First-principles data

CaScSn6 (P4/mmm), Hf substituting for Sc, 1 in 4 / DFT-r2SCAN / substitution energy E_sub 1.31 eV
PtPdTe2Se2 (P21/c), Cl substituting for Se, 1 in 8 / rVV10 (remark: doubtful) / substitution energy E_sub -0.48 eV
In4GaAl3Sb8 (R3m), Cd substituting for In (site 1 of 2), 1 in 8 / PET-MAD-S 1.6 (machine-learned potential) / substitution energy E_sub 0.40 eV
TaNb2WP4 (No. 25), Ti_Nb defect (site 2 of 2), substituted fraction x = 1/8 / r2SCAN+SOC (remark: doubtful: it includes the strain energy of another functional's geometry) / substitution energy E_sub -0.38 eV
Ca2RuRh3Si4 (No. 115), Co_Rh defect (site 2 of 3), substituted fraction x = 1/12 / DFT-PBEsol / substitution energy E_sub 1.00 eV
Ca2Sn3O8 (No. 12), Ta_Sn defect (site 1 of 2), substituted fraction x = 1/6 / DFT-HSE06 / substitution energy E_sub -2.41 eV
L12 TiAl3 (No. 221), Mo_Al defect, substituted fraction x = 1/24 / rMS-RPBEl (remark: doubtful: it includes the strain energy of another functional's geometry) / substitution energy E_sub -0.20 eV
Ti3SnO8 (No. 3), S_O defect (site 2 of 4), substituted fraction x = 1/16 / MACE-MPA-0 (machine-learned potential) / substitution energy E_sub 4.28 eV
Zr4GaC2P (P-6m2), Sn substituting for Ga, 1 in 4 / MACE-MPA-0 (machine-learned potential) / substitution energy E_sub -0.20 eV
KNaGdTaO5 (No. 129), S_O defect (4-fold site), substituted fraction x = 1/20 / DFT-PBEsol / substitution energy E_sub 3.17 eV
Pb4SnSSe4 (No. 160), Cl_S defect, substituted fraction x = 1/4 / SOGGA (remark: doubtful: it includes the strain energy of another functional's geometry) / substitution energy E_sub -0.13 eV
TaMo3S7Se (No. 156), Cl_Se defect, substituted fraction x = 1/4 / r2SCAN+D3(BJ) / substitution energy E_sub 0.44 eV
Ga4Al3P2As5 (No. 160), In_Ga defect (site 3 of 4), substituted fraction x = 1/12 / SCAN+rVV10 (remark: doubtful: it includes the strain energy of another functional's geometry) / substitution energy E_sub 0.36 eV
Ag3Al (No. 12), Cd_Al defect, substituted fraction x = 1/8 / DFT-r2SCAN / substitution energy E_sub -0.09 eV
Hf3AlN (No. 63), Pb_Al defect, substituted fraction x = 1/6 / PET-OMat-S (machine-learned potential) / substitution energy E_sub 1.08 eV
MoSi2-type Cr2Al, Ta_Cr defect, substituted fraction x = 1/18 / MACE-MPA-0 (machine-learned potential) / substitution energy E_sub 0.77 eV